Computed values

r2SCAN+rVV10 predicts that S-site P (P_S) in KYS2 in R-3m, No. 166 has a RT width of the acceptor PL band of 0.43 eV and a total Huang-Rhys (HR) factor of the defect centre of 20.9.